Relaxed structures from a DFT study of the aqueous cleavage of the Si-N bond of Si(OH)3-N(CH3)SiH3 (a cluster model of SiCN) by water (helped by H3PO4); 3 further explicit waters

They can include metastable forms and fragments. Learned potentials proposed many of the starting structures.

The reactants' complex (1 C, 20 H, 1 N, 11 O, 1 P and 2 Si atoms, singlet), relaxed in B3LYP-D4 in a continuum of water:
36
pbc="F F F"
C -1.592 0.207 -2.129
N -0.899 0.954 -1.017
Si -0.39 2.638 -1.54
Si -1.8 0.863 0.577
O -1.627 -0.651 1.117
O -3.344 1.237 0.259
O -1.193 2.027 1.501
O -1.457 -2.987 -0.388
O 0.826 -2.427 -1.551
P 1.858 -1.613 -0.655
O 3.217 -1.756 -1.499
O 1.997 -2.243 0.702
O 1.533 -0.138 -0.686
O 0.436 -1.243 2.586
O 0.986 1.481 2.794
O 2.874 1.655 0.823
H -1.899 -0.783 -1.771
H -0.898 0.084 -2.968
H -2.477 0.767 -2.457
H 0.109 2.478 -2.92
H 0.663 3.085 -0.614
H -1.598 3.483 -1.486
H -0.852 -0.897 1.723
H -3.934 0.619 -0.198
H -0.333 1.866 2.023
H -1.625 -2.189 0.162
H -1.373 -3.718 0.244
H -0.04 -2.663 -1.089
H 3.591 -2.653 -1.501
H 0.029 0.45 -0.854
H 1.061 -1.667 1.927
H 0.306 -1.883 3.302
H 1.712 1.601 2.13
H 0.889 0.505 2.872
H 2.422 1.007 0.224
H 2.82 2.504 0.359

The products' complex (1 C, 20 H, 1 N, 11 O, 1 P and 2 Si atoms, singlet), relaxed in B3LYP-D4 in a continuum of water:
36
pbc="F F F"
C 1.498 -2.961 -1.474
N 0.421 -1.968 -1.189
Si -1.035 -2.601 -0.283
Si -0.757 0.458 2.927
O 0.472 -0.437 2.354
O -0.068 1.762 3.676
O -1.803 0.917 1.768
O -2.457 0.796 -2.148
O 1.171 1.588 -2.206
P 0.849 1.591 -0.65
O 1.386 0.333 0.007
O 1.7 2.85 -0.208
O -0.631 1.82 -0.42
O 2.009 3.085 2.381
O -0.329 -0.294 -3.364
O -1.569 -0.357 4.09
H 1.89 -3.355 -0.528
H 2.303 -2.462 -2.028
H 1.09 -3.783 -2.077
H -0.514 -3.199 0.959
H -1.903 -1.436 -0.05
H -1.65 -3.605 -1.172
H 0.864 -0.156 1.477
H -0.652 2.432 4.065
H 0.111 -1.531 -2.086
H -2.892 1.531 -2.605
H -1.4 1.268 0.921
H 0.657 0.898 -2.719
H 0.833 -1.149 -0.667
H 1.818 2.936 0.793
H 2.831 2.66 2.669
H 1.292 2.615 2.868
H -1.214 0.064 -3.082
H -0.367 -0.425 -4.324
H -2.121 -1.109 3.829
H -1.835 1.222 -1.502

An intermediate (1 C, 20 H, 1 N, 11 O, 1 P and 2 Si atoms, singlet), relaxed in B3LYP-D4 in a continuum of water:
36
pbc="F F F"
C -0.083 -3.134 -0.975
N -0.083 -1.882 -1.788
Si 1.218 -1.847 -3.048
Si -0.142 -0.185 -0.706
O 1.16 -0.768 0.162
O 0.131 0.576 -2.153
O -1.668 -0.627 -0.267
O -3.015 0.609 1.774
O 2.016 1.522 1.332
P 0.703 2.203 1.104
O 0.828 3.634 0.453
O -0.055 2.551 2.439
O -0.236 1.365 0.212
O 0.801 3.326 -2.173
O 0.329 -1.818 2.599
O -0.918 0.364 3.58
H -0.31 -4.004 -1.606
H -0.837 -3.054 -0.183
H 0.902 -3.273 -0.513
H 0.699 -1.205 -4.269
H 2.418 -1.18 -2.513
H 1.539 -3.265 -3.338
H 1.663 -0.059 0.631
H 0.317 1.539 -2.132
H -2.118 -0.094 0.433
H -3.147 1.559 1.636
H -2.352 0.551 2.499
H -0.341 1.73 2.956
H 0.863 3.603 -0.55
H -0.98 -1.854 -2.287
H 1.645 3.474 -2.632
H 0.158 3.888 -2.636
H -0.301 -2.539 2.446
H 0.627 -1.547 1.699
H -0.983 0.3 4.545
H -0.446 -0.458 3.269

An intermediate (1 C, 20 H, 1 N, 11 O, 1 P and 2 Si atoms, singlet), relaxed in B3LYP-D4 in a continuum of water:
36
pbc="F F F"
C -2.614 -1.298 -0.324
N -1.578 -0.339 -0.816
Si -1.938 0.275 -2.484
Si -1.109 1.123 0.48
O -0.177 1.719 -0.79
O -2.742 1.432 0.564
O -0.455 -0.103 1.437
O 1.987 0.338 -1.643
O 0.258 -2.587 1.154
P 1.412 -2.855 0.112
O 1.041 -2.025 -1.179
O 1.518 -4.305 -0.16
O 2.75 -2.279 0.691
O 3.212 0.222 0.816
O -0.594 2.416 1.525
O 1.999 2.113 2.382
H -2.418 -1.548 0.725
H -3.609 -0.844 -0.4
H -2.592 -2.219 -0.924
H -2.813 -0.741 -3.114
H -2.654 1.56 -2.398
H -0.675 0.381 -3.237
H 0.175 2.609 -0.634
H -2.991 2.209 1.084
H -0.015 0.215 2.238
H 1.193 0.896 -1.444
H 2.255 0.541 -2.552
H -0.023 -1.623 1.26
H 1.488 -1.13 -1.358
H -0.706 -0.881 -0.902
H 2.864 -1.26 0.811
H 2.911 0.448 -0.091
H -1.096 2.538 2.344
H 1.066 2.276 2.092
H 1.932 1.874 3.318
H 2.738 0.852 1.416

An intermediate (1 C, 20 H, 1 N, 11 O, 1 P and 2 Si atoms, singlet), relaxed in B3LYP-D4 in a continuum of water:
36
pbc="F F F"
C -3.537 1.395 0.72
N -2.486 0.821 -0.177
Si -2.562 1.468 -1.878
Si -0.67 0.84 0.579
O -1.126 -0.262 1.699
O -0.834 2.465 0.839
O -0.15 0.289 -0.898
O -0.589 -2.404 -1.391
O 4.233 -2.093 -0.418
P 2.712 -1.607 -0.328
O 1.91 -2.913 -0.74
O 2.425 -0.488 -1.301
O 2.488 -1.259 1.126
O 0.589 -1.978 2.903
O 1.097 0.933 1.271
O 2.75 2.079 -0.409
H -3.4 1.005 1.736
H -4.536 1.119 0.357
H -3.447 2.487 0.741
H -3.955 1.933 -2.067
H -2.265 0.367 -2.811
H -1.631 2.601 -2.01
H -0.471 -0.825 2.185
H -0.132 2.91 1.335
H 0.812 0.118 -1.066
H -0.582 -1.424 -1.295
H -0.783 -2.568 -2.327
H 4.522 -2.351 -1.31
H 0.951 -2.749 -1.013
H -2.682 -0.185 -0.244
H 1.331 -1.895 2.255
H 0.238 -2.872 2.777
H 1.716 1.526 0.738
H 1.613 0.06 1.311
H 2.818 1.184 -0.824
H 3.634 2.274 -0.064
